First-principles data

When the bismuth protactinium oxide BiPaO$_{4}$ (I4$_{1}$/amd, No. 141) is calculated with DFT-r2SCAN, the n(Pa 5f) per atom summed over filled states is 1.5, the mean energy of the filled protactinium 5f states measured from the valence band edge is -2.38 eV, the n(O 2p) per atom summed over filled states is 4.8 and the mean energy of the filled oxygen 2p states measured from the valence band edge is -2.88 eV.

We ran DFT-r2SCAN on intermetallic Y$_{3}$Ni$_{2}$Al$_{9}$ (Immm, No. 71) and found that its n(Y 4d) per atom summed over filled states is 2.3, its centre of gravity of the occupied Y 4d states with respect to the Fermi energy is -2.12 eV, its n(Ni 3d) per atom summed over filled states is 8.9, its centre of gravity of the occupied Ni 3d states with respect to the Fermi energy is -2.06 eV, its n(Al 3p) per atom summed over filled states is 2.3 and its centre of gravity of the occupied Al 3p states with respect to the Fermi energy is -3.13 eV.